KTaN₂(10-17) slab (R-3m, rhombohedral)
functional: r²SCAN
E_surf: 0.74 J/m^2

Cu₃VO₄ (I-42m, tetragonal)
functional: HSE06
total magnetic moment per atom: 0.00 μB per atom

Ti₁₆Ru₁₅Sb (Fm-3m, cubic)
functional: r²SCAN
mean atomic volume: 14.7 Å3/atom

LuRhO₃(112) slab (Pnma, orthorhombic), on: cation
functional: r²SCAN
E_ads(NH₃) on a metal or metalloid ion: -2.06 eV

Mg24Zn4CrV3O32 (Fmmm)
functional: r²SCAN+U
E_f: -2.73 eV atom⁻¹

SrScGaGeO₆ (P2₁/c, monoclinic)
functional: HSE06
calculated minimum direct band gap: 5.44 eV
calculated band gap including spin-orbit coupling: 5.44 eV

α-AgVO₃
functional: r²SCAN+U
calculated band-gap energy: 2.03 eV

Sc2Al2C3 (R-3m)
functional: r²SCAN
mean atomic volume: 12.1 Å3/atom

RbIn9As8Te2 (I-4m2)
functional: r²SCAN+rVV10
total magnetic moment per atom: 0.00 μB per atom

PtSn₃O₈(010) slab (Pmn2₁, orthorhombic)
functional: r²SCAN+rVV10
IP: 7.20 eV

TiWCS2 (P3m1)
functional: r²SCAN+rVV10
density: 6.95 g cm⁻³
energy above the convex hull of competing phases: 64 meV per atom
cohesion energy: 6.41 eV atom⁻¹

Lu₃Bi₅O₁₂ (I-43m, cubic), element: O, temperature: 1200, vacancies: 2
functional: PET-MAD corrected by r²SCAN, by classical dynamics
log10 of the O tracer diffusion coefficient (or its upper bound) at 1200 K with 2% O vacancies, from MD with a DFT-corrected potential: -6.30 cm²/s
log₁₀ of the 1200 K O ionic conductivity σ (O vacancy fraction 2%, may be an upper limit): -0.84 log₁₀ of S/cm

Hf₂O₃Te (Pcca, orthorhombic)
functional: r²SCAN+rVV10
mean atomic volume: 15.2 Å3/atom

Ca₁₆BiSi₇O₃₁F (Pm, monoclinic)
functional: PBE0
density: 3.29 g cm⁻³
energy above the convex hull of competing phases: 26 meV per atom

chalcopyrite-type BeSiP₂
functional: r²SCAN
E_f: -0.45 eV atom⁻¹

HfAuIn (F-43m, cubic), carriers: electrons
functional: HSE06 with spin-orbit coupling where it matters, over all directions
average electron effective mass: 0.37 m0

LuGaO₃ (R-3, rhombohedral)
functional: r²SCAN
mean atomic volume: 11.5 Å3/atom

HfV₂O₆ (C2/m, monoclinic)
functional: r²SCAN+U+rVV10
calculated band-gap energy: 1.41 eV

Mg₂Cd₁₄TeS₁₅(110) slab (P4/mmm, tetragonal)
functional: r²SCAN
E_surf: 0.35 J/m^2

GaAlO₃ (R32, rhombohedral), neutral oxygen monovacancy
functional: r²SCAN
total magnetic moment difference (cell with one vacancy minus perfect cell): 0.00 μ_B

ThP₂O₇ (Pca2₁, orthorhombic)
functional: r²SCAN
density: 3.84 g cm⁻³
energy above the convex hull of competing phases: 15 meV per atom
cohesion energy: 6.23 eV atom⁻¹
experiment: ThP2O7 (α, cubic, Pa-3): density 4.06 g/cm³ (powder)

AgAl₂F₇ (Imma, orthorhombic)
functional: r²SCAN
density: 4.01 g cm⁻³
energy above the convex hull of competing phases: 27 meV per atom
cohesion energy: 4.93 eV atom⁻¹

MgAlSbTe (P3m1, trigonal)
functional: DD-RSH-CAM with spin-orbit coupling
calculated band-gap energy: 2.11 eV

RbZn2GaS4 (C2/c), P on S's site
functional: the study of a defect (r²SCAN, against HSE06's band edges, with one trapped carrier's self-interaction removed)
ΔHf of the defect at EF = E_VBM + Eg/2 in its most favorable growth limit: 1.15 eV
photon energy at the acceptor emission maximum: 1.65 eV